DFT results

Formula & Space group & System & Method & Work function [eV] \\
\hline
(111) CsCl-type LiHg surface & No. 221 & top layer Hg, then Li & DFT (r2SCAN) & 3.81 \\
BaCa2Mg9 & R-3m & (10-11) surface, ending in Mg over 2 Mg, Mg and 2 Mg & DFT (r2SCAN) & 3.61 \\